DFT results

Crystal	Space group	Theory	Volume [Å³ per atom]
NiHf(BO$_3$)$_2$	R$\bar{3}$, #148	r2SCAN meta-GGA	10
Sr$_5$CaSi$_2$O$_{10}$	P2$_1$, #4	HSE06 hybrid DFT	14